First-principles data

Task: estimate the dielectric-dependent range-separated hybrid r2SCAN result for Si_P in single-layer phosphorene without substrate (remark: such values missed their lab check).
Answer: (0/−) charge transition level above the VBM 1.33 eV, (0/−) charge transition level below the CBM 0.82 eV and charge-state transition energy E(0/-1) on the absolute vacuum scale -4.43 eV

Task: estimate the dielectric-dependent range-separated hybrid r2SCAN result for rhodium atom replacing molybdenum in a free-standing 2H-MoSe2 monolayer (remark: such values missed their lab check).
Answer: (+/0) charge transition level above the VBM 0.91 eV, (+/0) charge transition level below the CBM 1.52 eV, charge-state transition energy E(+1/0) on the absolute vacuum scale -5.07 eV, (0/−) charge transition level above the VBM 1.81 eV, (0/−) charge transition level below the CBM 0.62 eV and charge-state transition energy E(0/-1) on the absolute vacuum scale -4.17 eV

Q: What does HISS give for a V_Si center in alpha-quartz SiO2 in P3221 (μ_tot(q = 0) = 0 μB, μ_tot(q = -1) = 1 μB, q = 0 in a metastable atomic configuration) (remark: may be a broken-symmetry spin state; one charge is never the lowest (negative U); this method missed its lab check)?
A: The (0/−) charge transition level above the VBM is 4.04 eV and the (0/−) charge transition level below the CBM is 4.94 eV.

Q: What does DD-r2SCAN give for a Li_In center in InP (N↑ − N↓ equivalent to 0 μB at q = 0 and 1 μB at q = -1) (remark: one charge would lose its carrier to a band)?
A: The (0/−) charge transition level above the VBM is -0.06 eV and the (0/−) charge transition level below the CBM is 1.54 eV.

Task: estimate the DD-RSH-CAM result for Mn on Zr's site in monoclinic ZrO2 in P21/c (remark: less sure for a partly filled d or f shell; this method missed its lab check).
Answer: (−/2−) charge transition level above the VBM 2.91 eV and (−/2−) charge transition level below the CBM 3.37 eV

Q: What does HSE06 give for aluminum adatom on free-standing single-layer 1T-PtS2 (remark: the defect holds the carrier little better than the perfect sheet does; the same atoms are lower as another defect; such values missed their lab check)?
A: The (2+/+) charge transition level above the VBM is -0.23 eV, the (2+/+) charge transition level below the CBM is 2.92 eV and the charge-state transition energy E(+2/+1) on the absolute vacuum scale is -7.25 eV.

Task: estimate the HSE06 result for a Mn_i center in MgO (remark: a lower state may be missing; the guest may have taken a host atom's site; less sure for a partly filled d or f shell; the host's gap may be too narrow; this method missed its lab check).
Answer: (4+/3+) charge transition level above the VBM 0.31 eV and (4+/3+) charge transition level below the CBM 6.23 eV

Task: estimate the r2SCAN result for a W_Al center in AlN (lowest-energy configuration for each charge state) (remark: not checked against measurements).
Answer: (3+/2+) charge transition level above the VBM 1.17 eV, pressure coefficient of the (+3/+2) transition level relative to the valence band maximum -10 meV/GPa and pressure coefficient of E_C − ε(+3/+2) 52 meV/GPa

Q: What does HSE06 give for an Ir_In center in bixbyite In2O3 (lowest-energy configuration for each charge state) (remark: not checked against measurements)?
A: The (2+/+) charge transition level above the VBM is 1.14 eV, the pressure coefficient of the (+2/+1) transition level relative to the valence band maximum is -15 meV/GPa and the pressure coefficient of E_C − ε(+2/+1) is 52 meV/GPa.

Q: What does DD-r2SCAN give for a Re_C center in C in Fd-3m (lowest-energy configuration for each charge state)?
A: The (0/−) charge transition level above the VBM is 3.37 eV, the pressure coefficient of the (0/-1) transition level relative to the valence band maximum is 1 meV/GPa and the pressure coefficient of E_C − ε(0/-1) is 4 meV/GPa.

Task: estimate the G₀W₀@r2SCAN + r2SCAN+rVV10 relaxation energies result for interstitial B in 2H-MoTe2 in P63/mmc (remark: a lower state may be missing; a charge may not be stable; not converged with the cell's size; not checked against measurements).
Answer: (+/0) charge transition level above the VBM 0.60 eV and (0/−) charge transition level above the VBM 0.74 eV

Task: estimate the HSE06 result for the (H_i + H_i) complex in rhombohedral perovskite LaAlO3 (lowest-energy configuration for each charge state) (remark: not checked against measurements).
Answer: (2+/0) charge transition level above the VBM 3.37 eV

Task: estimate the HSE06 on r2SCAN geometries result for an extra Ge atom in amorphous Si3N4 (mean over cells' lowest sites) (remark: not checked against measurements; a learned potential made the glass; the guest binds to a flaw of the glass in some cells).
Answer: (2+/0) charge transition level above the VBM 1.81 eV

Q: What does HSE06 give for a Cd_Hf center in monoclinic HfO2 (remark: the host's gap may be too narrow)?
A: The (2+/+) charge transition level above the VBM is 0.45 eV, the (2+/+) charge transition level below the CBM is 5.23 eV, the (+/0) charge transition level above the VBM is 0.72 eV, the (+/0) charge transition level below the CBM is 4.97 eV, the (0/2−) charge transition level above the VBM is 1.21 eV and the (0/2−) charge transition level below the CBM is 4.48 eV.

Q: What does HSE06 give for a Co_Si center in 4H-SiC in P63mc (at the h site of Si, total magnetic moment 0 μ_B for q = +1 and 1 μ_B for q = 0)?
A: The (+/0) charge transition level above the VBM is 0.83 eV and the (+/0) charge transition level below the CBM is 2.31 eV.

Task: estimate the r2SCAN with HSE06 band edges result for a Br_Ge center in Ge (remark: an unsure finite-size correction; spin-orbit coupling matters here, and is left out; a charge may not be stable; this method missed its lab check).
Answer: (2+/+) charge transition level above the VBM 0.03 eV and (2+/+) charge transition level below the CBM 0.73 eV

Q: What does r2SCAN+rVV10 + SOC give for fluorine adatom on free-standing single-layer 1T-ZrS2 (remark: depends on the cell's size; the same atoms are lower as another defect; such values missed their lab check)?
A: The (2+/+) charge transition level above the VBM is -0.81 eV, the (2+/+) charge transition level below the CBM is 2.31 eV and the charge-state transition energy E(+2/+1) on the absolute vacuum scale is -7.57 eV.

Q: What does G₀W₀@r2SCAN + r2SCAN relaxation energies give for interstitial Ta in Dy2O3 in Ia-3 (remark: a lower state may be missing; spin-orbit coupling matters here, and is left out; less sure for a partly filled d or f shell; the host's gap may be too narrow; not converged with the cell's size; not checked against measurements)?
A: The (0/−) charge transition level above the VBM is 5.20 eV.

Q: What does DD-r2SCAN give for a W_i center in corundum (Al2O3) (lowest-energy configuration for each charge state) (remark: not checked against measurements)?
A: The (2+/+) charge transition level above the VBM is 6.65 eV, the pressure coefficient of the (+2/+1) transition level relative to the valence band maximum is -8 meV/GPa and the pressure coefficient of E_C − ε(+2/+1) is 58 meV/GPa.

Task: estimate the r2SCAN+rVV10 + SOC result for S_Pd in a penta-PdS2 single layer without substrate (remark: such values missed their lab check).
Answer: (+/0) charge transition level above the VBM -0.33 eV, (+/0) charge transition level below the CBM 1.74 eV, charge-state transition energy E(+1/0) on the absolute vacuum scale -6.07 eV, (0/−) charge transition level above the VBM 1.93 eV, (0/−) charge transition level below the CBM -0.51 eV and charge-state transition energy E(0/-1) on the absolute vacuum scale -3.82 eV

Task: estimate the DD-RSH-CAM + a hydrogenic model with r2SCAN's band mass result for H on O's site in α-Ga2O3 in R-3c (remark: the host's gap may be too wide; this method missed its lab check).
Answer: (+/0) charge transition level above the VBM 5.89 eV and (+/0) charge transition level below the CBM 0.02 eV
As measured, Ga2O3 (β, C2/m) has a defect level below the conduction band of 20 meV, or 0.02 eV (for H, donor).

Task: estimate the PBEsol on r2SCAN geometries result for an interstitial Ba solute atom in organically modified silicate glass (SiCOH) with two methyl groups to every three Si (mean over the most stable site of each cell) (remark: not checked against measurements; the glass is a bond-switching model).
Answer: (2+/0) charge transition level above the VBM 3.61 eV

Q: What does r2SCAN+rVV10 + SOC give for free-standing InSe monolayer with an Na adatom (remark: depends on the cell's size; such values missed their lab check)?
A: The (0/−) charge transition level above the VBM is 2.51 eV, the (0/−) charge transition level below the CBM is -0.47 eV and the charge-state transition energy E(0/-1) on the absolute vacuum scale is -3.73 eV.

Q: What does r2SCAN with HSE06 band edges give for a Cr_i center in Ta3N5 in Cmcm (remark: a lower state may be missing; less sure for a partly filled d or f shell)?
A: The (4+/3+) charge transition level above the VBM is 0.43 eV, the (4+/3+) charge transition level below the CBM is 1.84 eV, the (3+/2+) charge transition level above the VBM is 1.11 eV, the (3+/2+) charge transition level below the CBM is 1.16 eV, the (2+/+) charge transition level above the VBM is 2.08 eV and the (2+/+) charge transition level below the CBM is 0.19 eV.

Task: estimate the dielectric-dependent range-separated hybrid r2SCAN result for intralayer interstitial Sn in free-standing monolayer SnS2 (1T phase) (remark: the same atoms are lower as another defect; such values missed their lab check).
Answer: (2+/+) charge transition level above the VBM 1.81 eV, (2+/+) charge transition level below the CBM 1.77 eV, charge-state transition energy E(+2/+1) on the absolute vacuum scale -6.21 eV, (+/0) charge transition level above the VBM 2.19 eV, (+/0) charge transition level below the CBM 1.39 eV and charge-state transition energy E(+1/0) on the absolute vacuum scale -5.83 eV

Task: estimate the r2SCAN with HSE06 band edges result for a Fe_Y center in YAl3N4 in Cm (ordered alloy) (remark: less sure for a partly filled d or f shell; the host's gap may be too narrow; this method missed its lab check).
Answer: (2+/+) charge transition level above the VBM 0.48 eV, (2+/+) charge transition level below the CBM 3.23 eV, (+/0) charge transition level above the VBM 1.12 eV, (+/0) charge transition level below the CBM 2.59 eV, (0/−) charge transition level above the VBM 3.23 eV and (0/−) charge transition level below the CBM 0.48 eV

Task: estimate the r2SCAN+rVV10 result for Pd_ad on free-standing ML h-BN (remark: such values missed their lab check).
Answer: (+/0) charge transition level above the VBM -0.09 eV, charge-state transition energy E(+1/0) on the absolute vacuum scale -6.13 eV, (0/−) charge transition level above the VBM 4.39 eV and charge-state transition energy E(0/-1) on the absolute vacuum scale -1.65 eV

Q: What does dielectric-dependent range-separated hybrid r2SCAN give for O-doped puckered SnSe monolayer, O on the Se sublattice, free-standing (remark: one charge is never the lowest in HSE06 (negative U); such values missed their lab check)?
A: The (+/0) charge transition level above the VBM is -0.16 eV, the (+/0) charge transition level below the CBM is 2.35 eV, the charge-state transition energy E(+1/0) on the absolute vacuum scale is -5.24 eV, the (−/2−) charge transition level above the VBM is 1.87 eV, the (−/2−) charge transition level below the CBM is 0.32 eV and the charge-state transition energy E(-1/-2) on the absolute vacuum scale is -3.21 eV.

Q: What does HSE06 on r2SCAN geometries give for Sc_i in amorphous Si3N4 (mean over the most stable site of each cell) (remark: not checked against measurements; a learned potential made the glass; the guest binds to a flaw of the glass in some cells; charge or spin leaves the guest in some cells)?
A: The (+/0) charge transition level above the VBM is 2.89 eV.

Q: What does r2SCAN+rVV10 with HSE06 band edges give for an As_S center in Ge4Se3S in P-1 (ordered alloy) (remark: may be too deep; only probably shallow; this method missed its lab check)?
A: The (0/−) charge transition level above the VBM is 0.05 eV and the (0/−) charge transition level below the CBM is 1.41 eV.

Task: estimate the G₀W₀@r2SCAN + r2SCAN+rVV10 relaxation energies result for a Sr_Mo center in 2H-MoS2 in P63/mmc (remark: not converged with the cell's size; a lower state may be missing; not checked against measurements).
Answer: (0/−) charge transition level above the VBM 0.15 eV

Task: estimate the r2SCAN with HSE06 band edges result for a N_i center in Pb2ZrTiO6 in R3m (remark: a lower state may be missing; the host's gap is unsure).
Answer: (3+/0) charge transition level above the VBM 1.45 eV, (3+/0) charge transition level below the CBM 2.43 eV, (0/−) charge transition level above the VBM 1.71 eV and (0/−) charge transition level below the CBM 2.17 eV